Computed values

According to optB88-vdW//rev-vdW-DF2, H$_2$(ads) → 2 H(ads) on Mo(110) with 10.7 preadsorbed H atoms per nm² (supercell area of 1.12 nm²) (remark: not checked against measurements; it may split as it lands) has a reaction energy (each species adsorbed separately) of -1.08 eV.
At the r2SCAN meta-GGA level, Al-site Ti (Ti$_\text{Al}$) in CuAu-ordered Ga$_{0.5}$Al$_{0.5}$As (P$\bar{4}$m2) (alloy with an ordered atomic arrangement) shows a distance from the Ti atom to its nearest neighbour, As (charge +1) of 2.48 Å, a displacement of the Ti atom from the lattice site (charge +1) of 0.02 Å, a distance from the Ti atom to its nearest neighbour, As (charge 0) of 2.51 Å, a displacement of the Ti atom from the lattice site (charge 0) of 0.03 Å, a distance from the Ti atom to its nearest neighbour, As (charge -1) of 2.53 Å and a displacement of the Ti atom from the lattice site (charge -1) of 0.01 Å.
According to rev-vdW-DF2, the band of the Ge-H stretch of GeH bonded to three Ge (one mode per cell) at the reacting site after the step GeH3* → GeH* + H2(g) (at two bonded surface atoms (Ge-GeH3 and Ge-H)) on H/Ge(110) (H-capped everywhere but the reacting site) (1.4 nm² surface cell) (remark: not checked against measurements; the product may have lower forms) has an infrared intensity (per cell, field normal to the surface) of 4.8 km/mol.
According to r2SCAN + Boltzmann transport with a constant mean free path, the platinum mercury phosphide Pt$_5$HgP (P4/mmm) (relaxed using the r2SCAN functional) (remark: not checked against measurements) has a transverse orbital magnetoresistance Δρ/ρ (averaged over three axes, with field times mean free path at 100 T nm) of 1.9 %, a transverse orbital magnetoresistance Δρ/ρ (averaged over three axes, with field times mean free path at 1000 T nm) of 41 %, a longitudinal orbital magnetoresistance Δρ/ρ (averaged over three axes, with field times mean free path at 100 T nm) of 0.59 % and a longitudinal orbital magnetoresistance Δρ/ρ (averaged over three axes, with field times mean free path at 1000 T nm) of 13 %.
At the DFT (PBEsol) level, Rh_6/1T-PtSe$_2$ (monolayer) (unreacted on the surface) (remark: the same calculation in r2SCAN+rVV10 missed its lab check; rests on an intact structure that is metastable against reacting with the surface; the flat form isn't level) shows an energy of the heaped or upright form less the flat-lying form of -0.79 eV.
At the B2GP-PLYP-D3(BJ)//ωB97X-D3(BJ) level, the gas-phase dissociation CH2NMe2 → CH3N(CH)CH3 + H (parent molecule: dimethylaminomethyl radical) (remark: not checked against measurements) shows a bond dissociation energy at 0 K of 3.01 eV.
At the r2SCAN+rVV10//rev-vdW-DF2 level, the reaction SiH4* + Cl* → SiH3* + HCl* on Si-terminated C54-TiSi2(111) precovered with 10.3 Cl per nm² (supercell area of 1.36 nm²) (remark: the same calculation in rev-vdW-DF2 missed its lab check on clean surfaces' barriers; the surface itself rearranges; the layer rearranges into a lower form than its reference; the layer has a lower arrangement that the search missed; the layer rearranges into a higher form than its reference, and a lower one may exist; may include a further rebuilding of the surface; a lower path may have been missed; only an estimate, as no saddle converged) shows an activation barrier from the separately adsorbed reactants of 2.53 eV.
At the HSE06 hybrid DFT level, the vacancy-vacancy pair (Vac$_\text{O}$–Vac$_\text{O}$) in quartz-type germanium dioxide (charge-state-specific ground-state geometry) (remark: the supercell may bias an open shell's anisotropy; not checked against measurements) shows a lowest principal value of the elastic dipole (positive if it expands the crystal) (charge -1, Fermi level at the valence band top) of -3.7 eV, a middle principal value of the elastic dipole (positive if it expands the crystal) (charge -1, Fermi level at the valence band top) of -1.0 eV and a highest principal value of the elastic dipole (positive if it expands the crystal) (charge -1, Fermi level at the valence band top) of -0.6 eV.
At the transition-state theory on rev-vdW-DF2//r2SCAN+rVV10 (no better than guessing on published processes) level, the initial uptake of tetrakis(dimethylamido)hafnium after the inhibitor butylamine (100 Pa; a layer with a one-molecule gap in each cell wherever it stays) on clean Ru(0001) surface versus an a-HfO$_2$ surface with 6.7 OH groups per nm² (precursor pressure of 10 Pa) (remark: this method missed its lab check on sticking probabilities; first steps on ideal surfaces, not a film's selectivity; one patch of a glass that a learned potential made; this approach missed its lab check on selectivity) shows a log10 of the uptake rate on Ru(0001) over that on HfO2 (150 °C) of 0.0.
At the r2SCAN ΔSCF level, Sn on Si's site next to interstitial O in alpha-quartz SiO2 (P3221) (charge -2, atom: Si with 5 O at 1.68 to 1.81 Å, 1.8 Å from the defect) (remark: such values missed their lab check; the frozen core may make Si's shifts 10 to 20% too large) shows a core-level Si 2p binding-energy shift (relative to the perfect crystal) of -2.82 eV, an initial-state part of the Si 2p shift (relative to the perfect crystal) of -2.46 eV and a final-state (screening) part of the Si 2p shift (relative to the perfect crystal) of -0.36 eV.
At the r2SCAN on r2SCAN+rVV10 geometries level, the reaction Si-N + HBr → Si-Br + H-N of one molecule with one Si-N bond in amorphous Si2N2O (at one 1.73 Å bond picked for a low transition state, with the attacked Si bonded to 1 O and 3 N, and the leaving N to 3 Si at angles of 93° and 156° to the bond) (remark: barely checked against measurements; a learned potential made the glass; probably about 0.2 eV too low, to judge by coupled cluster on molecules; the highest of 2 saddles; the attacked bond doesn't fully break; a higher saddle may lie on the way) shows a transition-state energy (relative to the free gas and the empty glass) of 1.54 eV and an activation barrier (from the molecule's lowest state beside the bond) of 0.49 eV.
At the r2SCAN+rVV10 in VASP level, SOCl$_2$/Si(100)-p(2×2), clean surface with buckled dimers (molecular adsorption, coverage 0.85 nm⁻²) (remark: this method missed its lab check; at best metastable, as a reacted form is lower in r2SCAN+rVV10; a bond of the surface opens) shows an adsorption energy (negative if bound) of -2.63 eV.
At the ωB97M-V//ωB97X-D3(BJ) level, the gas-phase ion-pair formation e⁻ + SiH2MeCl → SiH2Me⁺ + Cl⁻ + e⁻ (remark: not checked against measurements) shows a thermochemical threshold energy at 0 K of 8.49 eV.
According to RPBE, Ti on Ru's site in hcp Ru (P63/mmc) (remark: the same calculation in PBEsol missed its lab check) has a relaxation volume of 1.9 Å³, a slope of the formation energy with tensile biaxial strain in the (001) plane of -33 meV/% and a slope of the formation energy with tensile strain under uniaxial stress along [100] of -12 meV/%.
According to r2SCAN meta-GGA, oxygen vacancy in amorphous indium–gallium oxide (In:Ga atomic ratio 3:1) (180-atom supercell, sample 4, E$_F$ at the CBM, referenced to ½O$_2$) (remark: a learned potential made the glass; not checked against measurements; corrected for the glass's own relaxation; a lower path may be missing) has a lowest formation energy plus long-range migration barrier (charge +2) of 2.38 eV.
At the ωB97M-V//ωB97X-D3(BJ) level, the gas-phase dissociative ionization e⁻ + Mg(NMe2)(OH) → Mg(NMe2)⁺ + OH + 2 e⁻ (remark: not checked against measurements; a ground state's spin is unsure) shows a thermochemical threshold energy at 0 K of 11.56 eV.
According to r2SCAN ΔSCF on r2SCAN+rVV10 geometries, a Si atom (in C3H9Si; bonded to 3 C, and to N of the surface) of the adsorbed product of the step N-H* + SiMe3Cl → N-SiMe3* + HCl on β-Si$_3$N$_4$ (0001) with surface densities of 6.0 nm⁻² for NH$_2$ and 6.0 nm⁻² for NH (areal coverage of 0.67 per square nanometer) (remark: not checked against measurements; the product may have lower forms) has a core-level Si 2p3/2 binding-energy shift (relative to Si bonded to 3 C and Cl in gaseous SiMe3Cl) of -2.32 eV, an initial-state part of the Si 2p3/2 shift (relative to Si bonded to 3 C and Cl in gaseous SiMe3Cl) of -1.33 eV and a final-state (screening) part of the Si 2p3/2 shift (relative to Si bonded to 3 C and Cl in gaseous SiMe3Cl) of -0.99 eV.
At the ωB97X-D3(BJ) level, the gas-phase reaction Si(CH3)3(N(CH3)2) + Si(OH)3(Si(OH)3) → Si(CH3)3(Si(OH)3) + Si(OH)3(N(CH3)2) (second reactant: a molecular model of an oxygen vacancy, which is an Si-Si bond; surface modeled: silica) shows an activation entropy at 298 K and 1 bar (from separated reactants, singlet path) of -247.9 J/(mol K) and a zero-point contribution to the activation enthalpy (from separated reactants, singlet path) of 15.8 kJ/mol.
According to r2SCAN+rVV10//rev-vdW-DF2, decomposition of adsorbed Ti(NH)Br$_4$ to adsorbed TiBr$_4$ and adsorbed NH on N/Ti-terminated TiN(100) (remark: this method puts whole depositions too far uphill) has a reaction energy (each species adsorbed separately) of 0.34 eV.
At the r2SCAN+rVV10 level, the reaction OH(surface) + HBr(g) → Br(surface) + H2O(g) on hydroxylated monoclinic HfO$_2$ (001) slab, 7.6 bridging OH per nm², 1.9 OH per nm² replaced by Br (1.05 nm² supercell) (remark: not checked against measurements) shows a mean reaction energy (from zero up to this coverage) of -0.01 eV and a mean reaction energy (from 0.9 per nm² up to this coverage) of -0.02 eV.
According to PBE0-D3(BJ)//ωB97X-D3(BJ), gaseous MoCl2(NMe2)⁺ (triplet, cation of: dichloro(dimethylamido)molybdenum) (remark: the singlet is spin-contaminated, so the true gap is probably about twice this) has an electronic energy of the singlet relative to the triplet of 0.33 eV.
At the scalar-relativistic LDA level, an isolated pair of neutral Sb and Os atoms (lowest electronic state found, head-on collision, by centre-of-mass energy) (remark: not checked against measurements) shows a distance of closest approach (at 300 eV) of 0.999 Å, a distance of closest approach (at 1000 eV) of 0.751 Å and a distance of closest approach (at 3000 eV) of 0.554 Å.
At the HISS level, an O vacancy near the a-Al$_2$O$_3$/SnO(001) interface (2.7 Å into the SnO from interface 1, total charge +1, reaction: H in the O vacancy → the vacancy + H on a nearby anion) (remark: one path at one site in one model; not checked against measurements) shows a forward barrier of 1.73 eV, a reverse barrier of 0.68 eV and a reaction energy (final less initial state) of 1.06 eV.
At the B2GP-PLYP-D3(BJ)//ωB97X-D3(BJ) level, the gas-phase dissociative electron attachment e⁻ + Fe(acac)2 → Fe(acac) + acac⁻ (acac: acetylacetonato) (remark: not checked against measurements; a ground state's spin is unsure) shows a thermochemical threshold energy at 0 K of 2.14 eV.
At the r2SCAN ΔSCF level, a Ga atom (neighbours O at 1.85, 1.87 and 1.88 Å; H at 1.54 Å; nearest metal Ga at 3.00 Å; 1.54 Å from the defect) at an O vacancy holding one H (charge -1; as H on metal; the missing O was bonded to 2 In and 1 Ga; nearest metals In at 1.8 Å, In at 2.1 Å, Ga at 2.1 Å, In at 3.7 Å and Ga at 3.7 Å) in amorphous In-Ga oxide (In:Ga = 1:1) (remark: not checked against measurements; a learned potential made the glass; metals trap two of the electrons, and in HSE06 such forms are almost never as stable as charge +1; without the cell's charged background, about 0.2 eV higher per unit of positive charge) shows a core-level Ga 2p binding-energy shift (relative to its element's mean in the defect-free film) of -0.35 eV.
According to HSE06 ΔSCF on r2SCAN geometries, an O atom (neighbours Ga at 1.86 Å (which has 5 O), In at 2.24 Å (5 O), In at 2.26 Å (5 O), In at 2.36 Å (6 O); 2.53 Å from the defect) at an O vacancy holding one H (charge +1; as H on metal; the missing O was bonded to 1 In and 2 Ga; nearest metals Ga at 1.9 Å, In at 2.0 Å, Ga at 2.9 Å, In at 3.1 Å and Zn at 3.3 Å) in amorphous phase of In-Ga-Zn-O with 1:2:1 cation stoichiometry (remark: not checked against measurements; a learned potential made the glass; includes a lasting rearrangement of the glass; without the cell's charged background, about 0.2 eV higher per unit of positive charge) has a core-level O 1s binding-energy shift (relative to its element's mean in the defect-free film) of -0.12 eV.
According to rev-vdW-DF2, SiN(C(CH3)(NCH3))(CH3) adsorbed on Rh(111) has a net Bader charge on the adsorbate of 0.99 e, a work function change on adsorption (one adsorbate per 1.01 nm²) of -1.90 eV and a highest harmonic wavenumber of the adsorbate of 3069 cm-1.
According to r2SCAN on r2SCAN+rVV10 geometries, the reaction Si-N + H2O → Si-OH + H-N of one molecule with one Si-N bond in amorphous Si4O5N2 (at one 1.73 Å bond picked as typical, with the attacked Si bonded to 2 O and 2 N, and the leaving N to 3 Si at angles of 131° and 131° to the bond) (remark: the same calculation in r2SCAN+rVV10 missed its lab check on reaction energies; a learned potential made the glass; the attacked bond doesn't fully break) has a reaction energy (from the free gas and the empty glass, negative if favourable) of 0.43 eV.
According to RPBE//rev-vdW-DF2, CH$_3$CH$_2$CH$_2$CH$_3$ adsorbed on the Co (0001) facet (remark: the same calculation in rev-vdW-DF2 missed its lab check) has an adsorption energy (negative if bound) of 0.31 eV and a formation energy (against CH4(g) and H2(g)) of 2.69 eV.
At the LAK on r2SCAN geometries level, an H atom (neighbours Ga at 1.58 Å (which has 3 O), Zn at 2.09 Å (4 O); nearest O at 2.68 and 2.85 Å) at interstitial H (charge -1; as H on metal; nearest metals Ga at 1.6 Å, Zn at 2.1 Å, Zn at 3.0 Å, In at 3.2 Å and Zn at 3.3 Å) in amorphous phase of In-Ga-Zn-O with 1:1:2 cation stoichiometry (remark: such values missed their lab check, which had only other elements; a learned potential made the glass; usually not the lowest form at this charge; includes a lasting rearrangement of the glass) shows a quadrupole coupling C_Q of ²H of 0.075 MHz and a field-gradient asymmetry η of 0.14.
According to r2SCAN+rVV10 with HSE06 band edges, an O interstitial defect (O$_\text{i}$) in arsenic triselenide (As$_2$Se$_3$) (C2/m) (remark: a lower state may be missing; this method missed its lab check on levels) has a zero phonon line (electron capture at charge -1) of 0.66 eV, a relaxation energy (electron capture at charge -1) of 0.19 eV, a mean phonon energy (electron capture at charge -1) of 28 meV, a classical barrier to nonradiative capture (electron capture at charge -1) of 0.28 eV and an emission width at 300 K (electron capture at charge -1) of 0.25 eV.
At the DFT-LDA level, TiO$_2$ (anatase, 8 f.u.) with B on 1 of the Ti sites and F on 1 of the O sites (lowest-energy configuration found, relaxed to zero stress, space group P1, parent anatase axes with a ≤ b, single domain at 0 K and constant strain) (remark: the same calculation in r2SCAN+rVV10 missed its lab check; the cell is polar, so this may be a frozen ferroelectric's response) shows a permittivity between fields of ±1 MV/cm (along a) of 42.7, a polarization induced by 1 MV/cm (along a, in the stiffer sense) of 3.61 μC/cm², an energy density stored at 1 MV/cm (along a, in the stiffer sense) of 1.78 J/cm³, a polarization induced by 1 MV/cm (along a, in the softer sense) of 3.77 μC/cm² and an energy density stored at 1 MV/cm (along a, in the softer sense) of 1.89 J/cm³.